DFT results

According to r²SCAN+D3(BJ)-ATM, the (110) surface of chalcopyrite CdGeAs2 (space group I-42d) (16.8 Å film) has a surface formation energy of 0.7 J m⁻².
At the DFT (PBE) level, N_O in zinc blende ZnO (site fraction 1/16) shows an a of 4.626 Å, a ⟨d⟩ from the doped site to its 4 NNs of 1.948 Å and a per-atom volume change ΔV/V0 of -0.166 %.
According to MACE-MPA-0 (machine-learned potential), the (11-20) face of ordered Cd0.5Hg0.5S0.5Se0.5 (space group No. 160) (t_film = 8.4 Å) has a surface formation energy of 0.2 J m⁻².
According to DFT-LDA, the (11-20) face of SnCSi6 (space group No. 160) (t_film = 7.5 Å) has a work function φ of 4.6 eV.
At the HSEsol level, the (11-20) face of TlBiSeTe (space group No. 160) (t_film = 4.3 Å) shows a CBM depth below vacuum of 3.4 eV.
At the DFT (PBE) level, the (100) face of PdNiGe2 (space group No. 31) (t_film = 5.3 Å) shows a surface formation energy of 1.1 J m⁻².
According to DFT (PBE), the (100) face of orthorhombic platinum monogermanide (t_film = 11.5 Å) (remark: doubtful: it includes the strain energy of another functional's geometry) has a surface formation energy of 1.2 J m⁻².
According to DFT (PBEsol), manganese(II) metaphosphate (MnP2O6) (space group No. 162) (remark: doubtful) has a harmonic average of the effective mass of holes over crystal directions of 1.335 m_0.
At the DFT (PBE) level, Mo_Nb in HfNbW2C3 (space group No. 160) (site fraction 1/4) shows a ΔE_sub of 0.7 eV.
At the DFT (PBE) level, palladium (Pd) (remark: doubtful) shows a density of states within about 0.4 eV of the Fermi energy of 1.660 states/eV per atom.
At the revPBE level, As_O (next to 1 Nb and 2 W) in ordered NbW0.5Mo0.5O4 (space group No. 47) (12.5% As substitution) shows a density of states within about 0.4 eV of the Fermi energy of 0.508 states/eV per atom.
According to DFT-LDA, ordered Cd0.5Zn0.5Te0.25Se0.75 (space group No. 160) (remark: doubtful) has a Hill shear modulus of 12.90 GPa, a polycrystalline Young's modulus (Hill) of 36.01 GPa, a single-crystal elastic constant C11 of 72.73 GPa, a single-crystal elastic constant C12 of 55.33 GPa, a single-crystal elastic constant C13 of 39.78 GPa and a single-crystal elastic constant C33 of 102.6 GPa.
At the DFT (PBEsol) level, Se_Cl in rubidium chloride (RbCl) (space group No. 65) ((110)-oriented, in-plane biaxial strain of -1.2%, 1 of 16 sites doped) shows an a of 5.432 Å, a unit cell dimension b of 5.622 Å, a unit-cell parameter c of 3.841 Å, a ⟨d⟩ from the doped site to its 8 NNs of 3.424 Å and a per-atom volume change ΔV/V0 of 1.427 %.
According to DFT (PBE), a (001)-oriented film of indium(I) chloride (InCl) (thickness ~9 Å, Ag replacing the outermost In atoms) has a theoretical direct band gap of 2.216 eV.
According to DFT (PBE), the (001) surface of RhGe (space group Pnma) (9.7 Å film) has a work function φ of 4.5 eV.
At the PET-MAD-S 1.6 (machine-learned potential) level, MgZn3O4 (space group P-43m) shows a volume per atom of 12 Å³/atom.
According to HSE06@PBE, Ga2AlAs3 (space group No. 186) has a theoretical largest Eg near the Fermi energy of 1.511 eV and a theoretical occupied-unoccupied gap of 1.511 eV.
According to DFT (PBEsol), Hf_Zr in zirconium nitride (ZrN) (space group No. 194) (5.56% Hf substitution) has an a of 3.159 Å, a unit-cell parameter c of 5.442 Å, a ⟨d⟩ from the doped site to its 6 NNs of 2.256 Å and a per-atom volume change ΔV/V0 of -0.195 %.
According to DFT (PBEsol), zinc silicate (Zn2SiO4) (space group No. 55) has an E_form of -2.0 eV atom⁻¹. When Zn2SiO4 (willemite, R-3) is measured, the formation enthalpy is -1636.5 kJ/mol (298 K).
According to DFT (PBEsol), Al4As3PO16 (space group I-4) has an E_form of -2.2 eV atom⁻¹.
At the revPBE level, P_Si (site 3 of 5) in ordered Si0.5Ge0.2Sn0.3 (space group No. 160) (6.67% P substitution) shows a density of states within about 0.4 eV of the Fermi energy of 0.135 states/eV per atom.
At the PET-OMAD-S (machine-learned potential) level, a neutral Cu vacancy in YCu4Al8 (space group Immm) (26-atom cell, from the pure elements) shows an E_f of 1.0 eV.
According to BLYP, the (11-20) surface of RhF3 (space group R-3c) (4.9 Å film) (remark: doubtful: it includes the strain energy of another functional's geometry) has a surface formation energy of 1.0 J m⁻².
According to DFT (PBE), the (11-20) face of Ga2AlSb3 (space group No. 156) (t_film = 4.4 Å) has a theoretical bandgap of 1.1 eV.
At the DFT (PBE) level, the (110) face of W6Mo (space group No. 12) (t_film = 13.0 Å) (remark: doubtful: it includes the strain energy of another functional's geometry) shows a surface formation energy of 3.5 J m⁻².
At the DFT (PBEsol) level, v_N (q = 0) in titanium nitride (TiN) (space group No. 194) (nitrogen-rich, 36 atoms/cell) shows an E_f of 2.8 eV.
According to DFT (PBE), the (110) face of B1 indium nitride (t_film = 10.0 Å) has a surface formation energy of 1.4 J m⁻².
At the DFT (PBE) level, the (100) surface of D023 ZrAl3 (space group I4/mmm) (10.0 Å film) shows a work function φ of 4.3 eV. When ZrAl3 (phase not stated) is measured, the work function is 3.31 eV (1400 K, approximate).
At the DFT (PBEsol) level, the (100) face of ordered Sn0.25Si0.25Ge0.5 (space group No. 31) (hydrogen-terminated film, 10.3 Å thick) shows a VBM depth below vacuum of 4.5 eV.
At the DFT (PBEsol) level, the (11-20) face of cesium hexafluorostannate (Cs2SnF6) (space group No. 164) (t_film = 12.6 Å) shows a VBM depth below vacuum of 7.9 eV.
According to DFT (PBEsol), a sheet of MoSeTe (space group P-3m1) (4 layers) has a harmonic average of the effective mass of holes over crystal directions of 0.770 m_0.
At the DFT (PBEsol) level, a free-standing 2D crystal of ScGeBiTe4 (remark: doubtful) shows a CBM depth below vacuum of 4.8 eV.